First-principles data

La3RhNi2Sn3 intermetallic (#189), (10-10) surface, 19.2 Å thick film by r²SCAN -> surface energy 1.14 J/m²
MgHfAs2 (R-3m), (10-10) surface, 6.6 Å film by TM (remark: doubtful: it includes the strain energy of another functional's geometry) -> surface energy 1.38 J/m²
rubidium mercury oxide (Rb4Hg2O) (#12), (0 1 0) surface, 4.2 Å thick film by r2SCAN+D3(BJ)-ATM -> surface energy 0.21 J/m²
CaBi2O4 (C2/m), (001) surface, 12.2 Å film by r²SCAN -> surface energy 0.26 J/m²
La2Cu2Ga intermetallic (#71), (1 0 0) surface, 8.6 Å thick film by GGA-PBEsol -> surface energy 1.10 J/m²
InAlBi2 (I-42d), (110) surface, 7.0 Å film by GGA-PBEsol -> surface energy 0.41 J/m²
hafnium copper germanide (Hf2CuGe) (#11), (0 1 0) surface, 7.5 Å thick film by HSE (remark: doubtful: it includes the strain energy of another functional's geometry) -> surface energy 1.98 J/m²
Au2PdSn intermetallic (#119), (1 0 0) surface, 8.2 Å thick film by DFT-LDA (remark: doubtful: it includes the strain energy of another functional's geometry) -> surface energy 1.22 J/m²
SrOsO3 (C2/m), (001) surface, 16.4 Å film by r²SCAN -> surface energy 0.94 J/m²
Cr2Pd2C (R-3m), (10-11) surface, 9.6 Å film by MACE-MPA-0 (machine-learned potential) -> surface energy 1.82 J/m²
CaRhSn2 intermetallic (#63), (0 0 1) surface, 14.9 Å thick film by DFT-LDA (remark: doubtful: it includes the strain energy of another functional's geometry) -> surface energy 1.19 J/m²
Cs2Sb (Pnma), (110) surface, 8.8 Å film by DFT-LDA (remark: doubtful: it includes the strain energy of another functional's geometry) -> surface energy 0.32 J/m²